Computed values

DFT-HSE06 run on Al2AsIn3Sb4 (100) (space group No. 5), 9.9 Å thick finished: computed smallest direct gap = 1.328 eV
DFT-PBEsol run on Zr6RhAs2 (space group P31m) finished: density of states within about 0.4 eV of the Fermi level = 0.814 states/eV per atom